Calculated properties

| Crystal | Symmetry | Method | Computed band-gap energy [eV] |
|---|---|---|---|
| LaZn2 | Imma | PBE+D3 | 0.00 |